Simulation summary

Task: estimate the PET-MAD-S 1.6 (machine-learned potential) result for tetragonal In2S2Se in No. 109.
Answer: elastic stiffness c44 12.60 GPa, isotropic Poisson ratio (VRH) 0.250, longitudinal acoustic velocity (polycrystalline average) 2.964 km/s, transverse acoustic velocity vT in polycrystalline form 1.711 km/s and Debye temperature from elastic constants 180.1 K

Task: estimate the PET-OMat-S+D3(BJ) (machine-learned potential) result for tetragonal ordered CaSe0.8Te0.2 in No. 87.
Answer: formation energy per atom -2.00 eV per atom